Calculated properties

At the optB88-vdW//rev-vdW-DF2 level, Si$_3$H$_8$/ScSi(010) (Sc/Si-terminated, axis convention c < a < b) (remark: the same calculation in rev-vdW-DF2 missed its lab check; some starts fell apart, so it may be short-lived) shows an energy of adsorption (negative = exothermic) of -2.22 eV and an energy of formation from SiH$_4$(g) and H$_2$(g) of -2.03 eV.